amorphous multicomponent oxide with In, Ga and Zn cations in a mole ratio of 1:2:1, O atom (bonded to 1 In, 1 Ga and 2 Zn at 1.97 to 2.22 Å), quenched, defect-free, sample ID 8 | LAK on r2SCAN geometries (remark: such values missed their lab check; a learned potential made the glass) | ¹⁷O quadrupolar coupling constant C_Q 2.29 MHz
amorphous multicomponent oxide with In, Ga and Zn cations in a mole ratio of 4:1:1, O atom (bonded to 1 In, 1 Ga and 1 Zn; to 1 In, 1 Ga and 2 Zn without the defect; 3.44 Å from the defect) at interstitial H (charge -1; as H on metal; nearest metals Zn at 1.6 Å, In at 2.4 Å, Ga at 2.9 Å, In at 3.0 Å and In at 3.0 Å) | r2SCAN (remark: such values missed their lab check; a learned potential made the glass; usually not the lowest form at this charge) | ¹⁷O quadrupolar coupling constant C_Q 4.07 MHz | asymmetry η_Q of the quadrupole coupling tensor 0.41
amorphous In-Ga oxide (In:Ga = 2:1), O atom (bonded to 4 In; 3.03 Å from the defect) at an O vacancy with one H 4.3 Å away (charge -1; as H on metal; the missing O was bonded to 2 In and 1 Ga; the metals nearest to the vacant site are In at 1.8 Å, In at 2.0 Å, In at 2.2 Å, In at 2.3 Å and In at 3.8 Å) | LAK on r2SCAN geometries (remark: such values missed their lab check; a learned potential made the glass; it may ionize in a larger cell; metals trap two of the electrons, and in HSE06 such forms are almost never as stable as charge +1) | ¹⁷O quadrupolar coupling constant C_Q 1.63 MHz
amorphous In-Ga-Zn oxide (In:Ga:Zn = 3:1:2), O atom (bonded to 1 In, 1 Ga and 1 Zn; 3.78 Å from the defect) at an O vacancy (charge 0; the missing O was bonded to 3 In; nearest metals In at 1.9 Å, In at 1.9 Å, In at 2.3 Å, Zn at 3.5 Å and Zn at 3.5 Å) | LAK on r2SCAN geometries (remark: such values missed their lab check; a learned potential made the glass) | ¹⁷O quadrupolar coupling constant C_Q 3.61 MHz
amorphous multicomponent oxide with In, Ga and Zn cations in a mole ratio of 5:1:6, O atom (bonded to 3 In and 1 Zn; 3.98 Å from the defect) at interstitial H (charge +1; as a hydroxyl; nearest metals In at 2.5 Å, In at 2.6 Å, In at 2.7 Å, Ga at 2.7 Å and Zn at 3.0 Å) | r2SCAN (remark: such values missed their lab check; a learned potential made the glass) | ¹⁷O quadrupolar coupling constant C_Q 2.04 MHz | asymmetry η_Q of the quadrupole coupling tensor 0.71
amorphous In-Zn oxide (In:Zn = 1:2), O atom (bonded to 1 In and 3 Zn at 1.94 to 2.07 Å), defect-free, quenched sample 6 | r2SCAN with semicore states (remark: such values missed their lab check; a learned potential made the glass) | ¹⁷O quadrupolar coupling constant C_Q -2.66 MHz
amorphous multicomponent oxide with In, Ga and Zn cations in a mole ratio of 2:1:2, O atom (bonded to 1 Ga and 2 Zn; to 2 Ga and 2 Zn without the defect; 3.56 Å from the defect) at an O vacancy (charge +2; the missing O was bonded to 1 In, 1 Ga and 1 Zn; nearest metals Zn at 2.7 Å, Zn at 2.7 Å, Ga at 2.8 Å, In at 3.1 Å and Ga at 3.6 Å) | r2SCAN (remark: such values missed their lab check; a learned potential made the glass; includes a lasting rearrangement of the glass) | ¹⁷O quadrupolar coupling constant C_Q 4.10 MHz | asymmetry η_Q of the quadrupole coupling tensor 0.18
amorphous Ga-Zn oxide (Ga:Zn = 1:2), O atom (bonded to 1 Ga and 3 Zn; 2.62 Å from the defect) at an O vacancy holding one H (charge -1; as H on metal; the missing O was bonded to 1 Ga and 3 Zn; nearest metals Zn at 1.7 Å, Ga at 1.9 Å, Zn at 1.9 Å, Zn at 2.0 Å and Zn at 3.5 Å) | r2SCAN (remark: such values missed their lab check; a learned potential made the glass; it may ionize in a larger cell; metals trap two of the electrons, and in HSE06 such forms are almost never as stable as charge +1; the sign means little, as η is near 1) | ¹⁷O quadrupolar coupling constant C_Q 2.43 MHz | asymmetry η_Q of the quadrupole coupling tensor 0.93
amorphous multicomponent oxide with In, Ga and Zn cations in a mole ratio of 1:4:1, O atom (bonded to 3 Ga; 2.77 Å from the defect) at an O vacancy holding one H (charge -1; as H on metal; the missing O was bonded to 2 Ga and 1 Zn; nearest metals Zn at 1.6 Å, Ga at 1.7 Å, Ga at 1.9 Å, Ga at 3.2 Å and Ga at 3.2 Å) | LAK on r2SCAN geometries (remark: such values missed their lab check; a learned potential made the glass; metals trap two of the electrons, and in HSE06 such forms are almost never as stable as charge +1) | ¹⁷O quadrupolar coupling constant C_Q 5.75 MHz
amorphous In-Ga-Zn oxide (In:Ga:Zn = 1:3:6), O atom (bonded to 4 Zn; 3.69 Å from the defect) at an O vacancy (charge +2; the missing O was bonded to 1 Ga and 2 Zn; nearest metals Zn at 1.8 Å, Ga at 2.4 Å, Zn at 2.5 Å, Zn at 2.7 Å and Ga at 2.8 Å) | HSE06 on r2SCAN geometries (remark: such values missed their lab check; a learned potential made the glass; includes a lasting rearrangement of the glass) | ¹⁷O quadrupolar coupling constant C_Q 2.27 MHz
In-Zn-O in the amorphous phase (In:Zn at. ratio 1:3), O atom (bonded to 4 Zn at 1.86 to 2.04 Å), quenched, defect-free, sample ID 7 | r2SCAN with semicore states (remark: such values missed their lab check; a learned potential made the glass) | ¹⁷O quadrupolar coupling constant C_Q 1.67 MHz
amorphous multicomponent oxide with In, Ga and Zn cations in a mole ratio of 10:1:1, O atom (bonded to 4 In; 3.95 Å from the defect) at interstitial H (charge -1; as H on metal; nearest metals In at 1.8 Å, Zn at 2.7 Å, In at 2.9 Å, In at 3.3 Å and Ga at 3.3 Å) | r2SCAN (remark: such values missed their lab check; a learned potential made the glass; the structure isn't a minimum in HSE06; usually not the lowest form at this charge) | ¹⁷O quadrupolar coupling constant C_Q -1.29 MHz | asymmetry η_Q of the quadrupole coupling tensor 0.76